Calculated properties

ZrNiBC (P4/nmm) / r2SCAN / shear modulus: 121 GPa / Young's modulus: 307 GPa
Li2Sr2BeO4 (P-1) / r2SCAN / energy of formation: -2.56 eV per atom
Na5AuSb2 (Pmma) / HSE06 / calculated band gap: 0.32 eV
Pb2MgTeO6 (R3), start: r²SCAN / G₀W₀@r2SCAN / least direct gap by G0W0 from r2SCAN: 4.88 eV / excess of the least direct gap over the band gap by G0W0 from r2SCAN: 0.26 eV
lithium pyrosilicate (P-42₁m) / r2SCAN+rVV10 / density: 2.46 g/cm³ / energy above competing phases: 17 meV/atom / cohesive energy: 5.26 eV/atom
Mn₂VCl₆ (P-31m) / r2SCAN+U / density: 3.16 g/cm³
spinel manganese ferrite / r2SCAN+rVV10 / net moment: 0.71 μB per atom [experiment: saturation moment per atom = 0.714 μB (extrapolated to 0 K)]
V₂BO₄ (Imm2), nonmagnetic calculation / PBE / energy of formation: -2.17 eV per atom
PbZrSiO₅ (C2/c) / r2SCAN+rVV10 / calculated least direct gap: 4.04 eV
lithium gallium telluride (Pna2₁) / r2SCAN+D4 / density: 4.64 g/cm³ / energy above competing phases: -20 meV/atom
BeCN₂ (Pmc2₁) / r2SCAN / net moment: 0.00 μB per atom
MnFe₂InO₄(OH)₄ (P2₁) / r2SCAN / largest atomic moment: 3.81 μB / magnetisation: 0.00 T / lead of parallel spins over the best other order: -184 meV per magnetic atom
MgBeTeS (P3m1) / HSE06 / volume: 22.8 Å³ per atom
PbBi2O6 (P-31m) / LDA / density: 8.66 g/cm³
BaGeN₂ (I-42d) / r2SCAN / net moment: 0.00 μB per atom
CaPtIn₄ (Cmcm) / PBE / energy of formation: -0.48 eV per atom